Calculated properties

| compound | space group | case | functional | remark | result |
|---|---|---|---|---|---|
| BaAg2AlSe4 | I222 | neutral Al vacancy, 32-atom cell, from the pure elements | HSE06 | doubtful: it includes the strain energy of another functional's geometry | formation energy E$_{f}$ 4.29 eV |
| tetragonal YAlSn$_{2}$ | P4/mmm | - | r²SCAN | - | DOS within ~0.4 eV of E$_{F}$ 0.433 states/eV per atom |
| monoclinic NaMg$_{7}$C$_{12}$ | C2/m | close dopant pair | PET-OMat-S (machine-learned potential) | - | defect pairing energy (negative when pairing is favourable) 0.399 eV |
| TiWO5 | Cm | - | PBEsol | - | m$_{e}$* 0.71 mₑ |
| monoclinic Nb$_{4}$W$_{2}$C$_{5}$ | C2 | - | r²SCAN | - | DOS within ~0.4 eV of E$_{F}$ 0.373 states/eV per atom |
| trigonal Mg$_{3}$Cd$_{2}$Zn$_{3}$O$_{8}$ | P3m1 | neutral vacant Zn site (Va$_{Zn}$) (site 2 of 3), 48-site supercell | r²SCAN | doubtful: the moment doesn't fit the electron count, so bands are partly filled on this k-mesh | net spin magnetisation per cell 1.509 Bohr magnetons; maximum spin magnetic moment on a single atom 0.358 Bohr magnetons |
| Ta2RuPt | C2/m | - | HISS+SOC | - | calculated bandgap energy 0.00 eV |
| CsAcSSe | R3m | (11-20) surface, 4.5 Å film | MACE-MPA-0 (machine-learned potential) | - | surface energy per unit area 0.43 J m-2 |
| PuBr3 | Cmcm | sheet, 1 layer | LDA+U | - | ionisation energy 7.02 eV |
| orthorhombic Mo$_{2}$S$_{3}$Te | Pmc2$_{1}$ | isolated sheet, number of layers: 1 | r2SCAN+rVV10 | - | energy of cleavage 0.38 J m-2 |
| NbV3Mo2Al2 | C2 | - | PET-OMAD-S (machine-learned potential) | - | isotropic aggregate V$_{S}$ 3.216 km/s; Debye temperature from elastic constants 440.1 K |
| tetragonal CaSc$_{2}$In$_{3}$ | P4/mmm | La-for-Ca substitution (La$_{Ca}$), 1 of 4 replaced | PBEsol | - | energy of substitution -0.14 eV |